{"formula": "CdHfZn", "sg": "No. 107", "xc": "r2SCAN", "formation enthalpy [eV per atom]": -0.10}
{"formula": "Zr₂ReRh", "sg": "No. 123", "xc": "LDA", "remark": "doubtful: it includes the strain energy of another functional's geometry", "formation enthalpy [eV per atom]": -0.59}